compound  case  functional  remark  distance from the C atom to its nearest neighbour, F (charge +4) [Å]
alpha-AlF3  point defect C_{i}  HSE  the guest may have taken a host atom's site  1.30